Simulation summary

Formula & Symmetry & System & Method & Strain perpendicular to the (0001) plane [%] \\
\hline
hexagonal C2 Si1 Zr1 & P6$_3$mc & under biaxial strain of +1.2% in the (0001) plane & DFT-PBEsol & -0.662 \\
trigonal Re1 Ru1 & P3m1 & under biaxial strain of -1.5% in the (0001) plane & DFT-PBEsol & 0.906 \\
LiNa2CuSe2 & P-6m2 & +0.5% biaxial strain in the (0001) plane & DFT-PBEsol & -0.538 \\
trigonal Bi3 Se1 Te2 & P3m1 & under biaxial strain of +1% in the (0001) plane & PBE+D3(BJ) & -1.111 \\
trigonal Ga1 In3 Se4 & P3m1 & under biaxial strain of -2% in the (0001) plane & PBE+D3(BJ) & 1.175 \\
hexagonal Gd1 H3 O3 & P6$_3$/m & under biaxial strain of +1% in the (0001) plane & DFT-PBE & -0.663 \\
rhombohedral Al1 In1 O4 Zn1 & R3m & under biaxial strain of -1% in the (0001) plane & DFT-PBE & 0.852 \\
hexagonal C2 Te1 Zn5 & P$\bar{6}$2m & under biaxial strain of -1% in the (0001) plane & DFT-PBE & 0.248 \\
graphite (C) & P6$_3$/mmc & under biaxial strain of +3% in the (0001) plane & r2SCAN+rVV10 & 0.640 \\
rhombohedral LaAlO3 & R-3c & +2% biaxial strain in the (0001) plane & DFT (LDA) & -0.938 \\
hexagonal Cs1 Lu1 S2 & P6$_3$/mmc & under biaxial strain of -1.5% in the (0001) plane & DFT-PBEsol & 0.799 \\
rhombohedral C4 Nb1 Zr3 & R$\bar{3}$m & under biaxial strain of -1% in the (0001) plane & DFT-r2SCAN & 0.557 \\
rhombohedral Mo1 S1 Te1 & R3m & under biaxial strain of +3% in the (0001) plane & PBE+D3(BJ) & -1.891 \\
2H-WTe2 & P63/mmc & -3% biaxial strain in the (0001) plane & rev-vdW-DF2 & 1.533 \\
2H beta-GaSe & - & under biaxial strain of +2.4% in the (0001) plane & PBE+D3(BJ) & -1.344 \\
rhombohedral Pt1 Se6 Sn1 Zr1 & R3 & under biaxial strain of -1.6% in the (0001) plane & rev-vdW-DF2 & 1.849 \\